Computed values

With transition-state theory on rev-vdW-DF2//r2SCAN+rVV10, we obtain for the reaction O-H* + Hf(NMe2)4 → O-Hf(NMe2)3* + HNMe2 (Hf(NMe2)4 = tetrakis(dimethylamido)hafnium) at a full inhibitor layer of butanethiol (bound by BuSH → C4H9S* + H*; 0.7 per nm²) on dried a-SiO₂ with strained, exposed Si sites and 1.4 free OH/nm² (1.45 nm² cell, gas at 10 Pa) (remark: not checked against measurements; from a constrained structure, not a true saddle; one patch of a glass that a learned potential made; the slab has a lower form; with estimated vibrations) a log10 of the net rate per site in s⁻¹, ignoring competing reactions (150 °C) of 1.4, a log10 of the net rate per site in s⁻¹, ignoring competing reactions (250 °C) of -0.2 and a log10 of the net rate per site in s⁻¹, ignoring competing reactions (350 °C) of -1.3.

With transition-state theory on ωB97M-V//r2SCAN+rVV10, we obtain for the reaction Ru(tmm)(CO)3 → Ru(tmm)(CO)2* + CO (Ru(tmm)(CO)3 = tricarbonyl(trimethylenemethane)ruthenium) at a full inhibitor layer of butylamine (bound by BuNH2 → C4H11N*; 1.7 per nm²) on amorphous Si₃N₄ with surface densities of 4.3 NH₂ and 4.3 NH per nm² (1.16 nm² cell, gas at 10 Pa) (remark: not checked against measurements; an unconfirmed saddle; its edge-sharing tetrahedra may be unusually reactive; one patch of a glass that a learned potential made; the reference layer relaxed to a lower form; the slab has a lower form; with estimated vibrations) a log10 of the net rate per site in s⁻¹, ignoring competing reactions (150 °C) of -12.5, a log10 of the net rate per site in s⁻¹, ignoring competing reactions (250 °C) of -10.1 and a log10 of the net rate per site in s⁻¹, ignoring competing reactions (350 °C) of -8.5.

Calculations on the reaction Ru(dmbd)(CO)3 → C9H9O3Ru* + H* (by C-H scission; Ru(dmbd)(CO)3 = tricarbonyl(2,3-dimethylbutadiene)ruthenium) at a full inhibitor layer of acetic acid (bound by AcOH → C2H3O2* + ½ H2; 7.6 per nm²), less one molecule per cell, on pristine Ru(0001) (1.57 nm² cell, gas at 10 Pa) with transition-state theory on r2SCAN+rVV10 (remark: not checked against measurements; a product has no bond to the surface, and might desorb; assumes that the H is carried off; with estimated vibrations) yield a log10 of the net rate per site in s⁻¹, ignoring competing reactions (150 °C) of -21.0, a log10 of the net rate per site in s⁻¹, ignoring competing reactions (250 °C) of -17.5 and a log10 of the net rate per site in s⁻¹, ignoring competing reactions (350 °C) of -15.1.